At the PBEsol level, SrFeB(100) (P4/nmm) (3.7 Å film) shows a density of electronic states g(E) within roughly 0.2 eV on either side of the Fermi level of 0.775 states/eV per atom and a spin polarization P close to the Fermi level of 0.56 %.

At the r2SCAN+SOC level, BaNiGa2 (R-3m) shows a density of electronic states g(E) within roughly 0.2 eV on either side of the Fermi level of 0.727 states/eV per atom and a Fermi-surface average of v_F of 4.453 10⁵ m/s.

According to LDA, an ultrathin sheet of Sn3Se2S4 (P-1) (2 layers) (remark: doubtful) has an average electron effective mass of 0.34 m_e.

According to r2SCAN, BaLa2Se3(10-10) (P-3m1) (3.8 Å film) has a density of electronic states g(E) within roughly 0.2 eV on either side of the Fermi level of 0.918 states/eV per atom.

At the PBEsol level, Sc3Zn4Sn2 (P-62m) shows an elastic Debye temperature θ_D of 357.5 K.

According to r2SCAN, BaPbHfZrO6 (F-43m) has a volume per atom of 14.5 Å³/atom.

According to r2SCAN+D3(BJ), HfZrTi2S8 (C2/m) has an E_f of -1.72 eV per atom.

At the PBEsol level, the (100) surface of TiAl5 (C2/m) (11.7 Å film) shows a density of electronic states g(E) within roughly 0.2 eV on either side of the Fermi level of 0.732 states/eV per atom.

At the HISS level, Zr3PtNi2Zn3(10-10) (P-62m) (6.0 Å film) (remark: doubtful: it includes the strain energy of another functional's geometry) shows a surface formation energy of 2.25 J m-2.

At the DD-r2SCANH level, InGa3Te4 (P63mc) shows a theoretical largest gap near E_F of 1.066 eV and a theoretical gap between the highest occupied and lowest unoccupied levels of 1.066 eV.

At the OFR2 level, a Ca atom occupying a Sc lattice site (Ca_Sc) in K2ScRuO6 (Fm-3m) (1 in 4) shows a density of electronic states g(E) within roughly 0.4 eV on either side of the Fermi level of 0.390 states/eV per atom.

At the PBEsol+DMFT level, Ti3Au4 (I4/mmm) shows a largest local d moment surviving at long times in the paramagnet of 0.424 Bohr magnetons, an instantaneous d-shell moment (maximum over sites) of 1.690 Bohr magnetons and a quasiparticle mass enhancement of 1.332.